With r2SCAN, we obtain for BeAg2GeTe3Se in P1 a mean electron mass of 0.28 electron masses.

With B3LYP, we obtain for MgLa2ZrO6 in R-3 (lattice fixed to that of MgLa2TiO6) a lowest optical phonon at the zone centre (negative if imaginary) of -52.60 cm⁻¹.

With BEEF-vdW, we obtain for NbVAl in Imma a volume of 15.7 Å³ per atom.

Calculations on CaPb2SnTe4 in P4/mmm ((001) biaxial strain, ε = -2.4%) with r2SCAN yield a strain normal to the (001) plane of 0.342 %.

With PET-OMAD-S (machine-learned potential), we obtain for ZnAl2Se3Te in P1 a volume of 25.2 Å³ per atom.

With HSE06, we obtain for Sc2ZrN2 in Immm a volume of 14.0 Å³ per atom.

Calculations on Zr2SSeTe2 in P3m1 (uniaxial [11-20] strain of +1.6%, laterally clamped) with TM yield a density of states within about 0.2 eV of the Fermi level of 0.479 states/eV per atom.

Calculations on GaSc3AlN5 in P1 with HSE06 yield a mean distance from Sc to its 4 nearest neighbours of 2.091 Å.

With HISS, we obtain for CoAuCu in P3m1 ((11-20) biaxial strain, ε = +1%) a volume of 14.8 Å³ per atom.

With r2SCAN, we obtain for AgAlTe2O8 in C2/m a density of 5.174 g/cm³, a mean distance to the nearest neighbour of 1.874 Å, a lattice constant a of 8.287 Å, a lattice constant b of 5.619 Å, a lattice constant c of 7.150 Å and a β of the conventional cell of 92.96 °.

With PBEsol, we obtain for Sc4S3O5 in Cm a shear modulus (Hill average) of 23.93 GPa, a Young's modulus (Hill average) of 60.22 GPa, a highest zone-centre vibration of the computed cell of 714.6 cm⁻¹, a Poisson's ratio (Hill average) of 0.258, a longitudinal speed of sound in a polycrystal of 4.865 km/s and a transverse speed of sound in a polycrystal of 2.777 km/s.

With PBEsol, we obtain for Cd3HgZn3Se7 in R3m (remark: without LO-TO splitting) a top optical phonon of 231 cm⁻¹.

With PBEsol, we obtain for GeTe2 in Pbcn (shear strain of +2.25% between the [100] and [001] directions) (remark: without LO-TO splitting) a top optical phonon of 155 cm⁻¹.

With MACE-MPA-0 (machine-learned potential), we obtain for MgHg3S2Te2 in R3m (-2% biaxial strain in the (0001) plane) (remark: without LO-TO splitting) a top optical phonon of 259 cm⁻¹.

Calculations on InGa2PSb2 in P3m1 (at a pressure of 4 GPa) with r2SCAN+SOC yield a volume of 26.2 Å³ per atom.

Calculations on Ti2InB6 in R-3m with r2SCAN yield an energy of formation of -0.41 eV per atom.

Calculations on dolomite CaMgC2O6 in R-3 (under uniaxial strain of +0.5% in the [0001] direction) with PBEsol yield an energy relative to the unstrained cell of 0.021 meV/atom and a uniaxial stress, positive in tension of 0.417 GPa.

Calculations on Pb4Cd2S3Se3 in C2/m (under uniaxial strain of +2.25% in the [010] direction) with HSE06 (remark: without LO-TO splitting) yield a top optical phonon of 206 cm⁻¹.

With SOGGA, we obtain for L12 Ni3Al ((110) biaxial strain, ε = +2.4%) (remark: without LO-TO splitting) a top optical phonon of 351 cm⁻¹.

With HSE06, we obtain for L10 NiFe in P4/mmm (+2.4% shear strain between [001] and [100]) (remark: doubtful: it relaxed to a cell whose proportions differ from the given one's by over 8%; without LO-TO splitting) a top optical phonon of 260 cm⁻¹.

Calculations on Y3AlN4 in R3m with r2SCAN yield an energy of formation of -1.47 eV per atom.

Calculations on Ga5Al2P3Sb4 in R3m with PET-OMAD-S (machine-learned potential) yield a bulk modulus of 59 GPa.

With r2SCAN, we obtain for Mg2CdZnO4 in I-42m ((001) biaxial strain, ε = +0.8%) a volume of 12.8 Å³ per atom.

With r2SCAN+rVV10, we obtain for TiWN2 in Pmmn (remark: doubtful: it includes the strain energy of another functional's geometry) an energy of formation of -1.21 eV per atom.